First-principles data

C, 2D sheet, +4% in-plane uniaxial strain perpendicular to the shortest lattice vector, other dimensions fixed; CHGNet 0.3.0 (machine-learned potential); energy difference ΔE with respect to the unstrained lattice: 36.05 meV/atom; uniaxial stress (tension positive): 10.98 N/m
hexagonal La2O3 (P-3m1), +3% biaxial strain in the (0001) plane, other dimensions held; PBEsol; energy difference ΔE with respect to the unstrained lattice: 27.60 meV/atom; average in-plane stress (σxx + σyy)/2 (tensile > 0): 8.848 GPa
orthorhombic SrZrO3 (#62), +1.5% uniaxial strain parallel to [010]; PET-OMat-S+D3(BJ) (machine-learned potential); energy difference ΔE with respect to the unstrained lattice: 2.191 meV/atom; applied uniaxial stress (σ > 0 for tension): 3.314 GPa
GeSi3O8 (C2/m), +1% biaxial strain in the (100) plane; rigid-ion Morse (force field); energy difference ΔE with respect to the unstrained lattice: 3.172 meV/atom; average in-plane stress (σxx + σyy)/2 (tensile > 0): 5.821 GPa
CaCO3 (Pnma), +1.6% biaxial strain in the (001) plane; r2SCAN; energy difference ΔE with respect to the unstrained lattice: 1.575 meV/atom; average in-plane stress (σxx + σyy)/2 (tensile > 0): 1.407 GPa
MgZnSi2O6 (#15), +0.75% [100]/[010] shear strain; MACE-MPA-0+D3(BJ) (machine-learned potential); energy difference ΔE with respect to the unstrained lattice: 0.122 meV/atom; σ_shear: 0.466 GPa
Sc2InGaO6 (R3), +1.5% biaxial strain in the (0001) plane, other dimensions held; LDA; energy difference ΔE with respect to the unstrained lattice: 7.692 meV/atom; average in-plane stress (σxx + σyy)/2 (tensile > 0): 7.127 GPa
TaSiCSn (#25), -2.4% (001) biaxial strain; PBEsol (remark: doubtful); energy difference ΔE with respect to the unstrained lattice: 14.82 meV/atom
α-quartz SiO2, -1.6% (0001) biaxial strain; PW91 (remark: doubtful: it includes the strain energy of another functional's geometry); energy difference ΔE with respect to the unstrained lattice: 10.37 meV/atom
HgZnSe2 (#156), +1% (0001) biaxial strain; Stillinger-Weber (force field); energy difference ΔE with respect to the unstrained lattice: 1.746 meV/atom; average in-plane stress (σxx + σyy)/2 (tensile > 0): 1.100 GPa
Ga3AlO6 (#8), (001) biaxial strain, ε∥ = +1.6%, ε⊥ = 0; GFN1-xTB (tight binding); energy difference ΔE with respect to the unstrained lattice: 4.953 meV/atom; average in-plane stress (σxx + σyy)/2 (tensile > 0): 4.313 GPa
Mg3Cd4SeTe6 (Cm), -1% biaxial strain in the (001) plane; PBEsol+D3; energy difference ΔE with respect to the unstrained lattice: 0.853 meV/atom; average in-plane stress (σxx + σyy)/2 (tensile > 0): -0.439 GPa
Li2PbGeS4 (#82), -2% (001) biaxial strain; SevenNet-0 (machine-learned potential); energy difference ΔE with respect to the unstrained lattice: 1.768 meV/atom; average in-plane stress (σxx + σyy)/2 (tensile > 0): -0.547 GPa
Mo4Te3 (#166), (0001) biaxial strain, ε∥ = +1.6%, ε⊥ = 0; PET-OMAD-S (machine-learned potential); energy difference ΔE with respect to the unstrained lattice: 7.663 meV/atom; average in-plane stress (σxx + σyy)/2 (tensile > 0): 3.918 GPa
Ba2ZrTiO6 (P4/mmm), -3% biaxial strain in the (001) plane; rigid-ion Morse (force field); energy difference ΔE with respect to the unstrained lattice: 28.86 meV/atom; average in-plane stress (σxx + σyy)/2 (tensile > 0): -11.87 GPa
BaCaNb2O6 (P4/mmm), -3% biaxial strain in the (001) plane; PBEsol; energy difference ΔE with respect to the unstrained lattice: 32.73 meV/atom; average in-plane stress (σxx + σyy)/2 (tensile > 0): -14.41 GPa
HfZrTi2O8 (C222), -1.6% uniaxial strain along [001]; PBEsol; energy difference ΔE with respect to the unstrained lattice: 1.439 meV/atom; applied uniaxial stress (σ > 0 for tension): -2.177 GPa
Pb2HfTiO6 (#25), -1% (001) biaxial strain; SevenNet-l3i5 (machine-learned potential); energy difference ΔE with respect to the unstrained lattice: 1.382 meV/atom; average in-plane stress (σxx + σyy)/2 (tensile > 0): -1.470 GPa
kalsilite (KAlSiO4) (P63), -2% biaxial strain in the (11-20) plane; PET-OMAD-S (machine-learned potential); energy difference ΔE with respect to the unstrained lattice: 5.728 meV/atom; average in-plane stress (σxx + σyy)/2 (tensile > 0): -3.201 GPa
AuCu3Sn4 (C2/m), -1.5% biaxial strain in the (001) plane; PET-MAD-S 1.6 (machine-learned potential); energy difference ΔE with respect to the unstrained lattice: 3.669 meV/atom; average in-plane stress (σxx + σyy)/2 (tensile > 0): -2.035 GPa
Cd3TeS2 (#36), +2.4% uniaxial strain parallel to [100]; Stillinger-Weber (force field); energy difference ΔE with respect to the unstrained lattice: 3.979 meV/atom; applied uniaxial stress (σ > 0 for tension): 1.910 GPa
TiGe2O6 (#5), (010) biaxial strain, ε∥ = -3%, ε⊥ = 0; SevenNet-l3i5 (machine-learned potential); energy difference ΔE with respect to the unstrained lattice: 5.411 meV/atom; average in-plane stress (σxx + σyy)/2 (tensile > 0): -1.820 GPa
Ru2CoNi (#166), -1.2% (11-20) biaxial strain; MACE-MPA-0 (machine-learned potential); energy difference ΔE with respect to the unstrained lattice: 5.254 meV/atom; average in-plane stress (σxx + σyy)/2 (tensile > 0): -5.680 GPa
HfN (#194), +0.5% (0001) biaxial strain; PET-OMat-S (machine-learned potential); energy difference ΔE with respect to the unstrained lattice: 0.988 meV/atom; average in-plane stress (σxx + σyy)/2 (tensile > 0): 2.687 GPa
MgZn3O4 (#8), +2.4% (100) biaxial strain; MACE-MPA-0 (machine-learned potential); energy difference ΔE with respect to the unstrained lattice: 8.598 meV/atom; average in-plane stress (σxx + σyy)/2 (tensile > 0): 4.450 GPa
In3GaN4 (#12), +0.8% (001) biaxial strain; PET-MAD-S 1.6 (machine-learned potential); energy difference ΔE with respect to the unstrained lattice: 1.641 meV/atom; average in-plane stress (σxx + σyy)/2 (tensile > 0): 2.717 GPa
Co2CuAl2 (#166), -3.6% (0001) biaxial strain; EAM (force field); energy difference ΔE with respect to the unstrained lattice: 19.76 meV/atom; average in-plane stress (σxx + σyy)/2 (tensile > 0): -7.244 GPa
ScInSi2O7 (#5), [010] axis strained by +3%, remaining dimensions unchanged; LDA; energy difference ΔE with respect to the unstrained lattice: 6.971 meV/atom; applied uniaxial stress (σ > 0 for tension): 6.402 GPa
alpha2-Ti3Ga, -0.75% uniaxial strain parallel to [11-20]; rev-vdW-DF2; energy difference ΔE with respect to the unstrained lattice: 0.222 meV/atom; applied uniaxial stress (σ > 0 for tension): -0.788 GPa
GeSi2 (#12), [100] axis strained by +3.6%, remaining dimensions unchanged; PBEsol (remark: doubtful); energy difference ΔE with respect to the unstrained lattice: 14.17 meV/atom
Ga4AlP5 (#44), -1% (010) biaxial strain; PET-OMat-S (machine-learned potential); energy difference ΔE with respect to the unstrained lattice: 2.281 meV/atom; average in-plane stress (σxx + σyy)/2 (tensile > 0): -1.744 GPa
Cd3Hg2Te5 (R3m), -1% biaxial strain in the (100) plane; PBE; energy difference ΔE with respect to the unstrained lattice: 1.475 meV/atom; average in-plane stress (σxx + σyy)/2 (tensile > 0): -0.593 GPa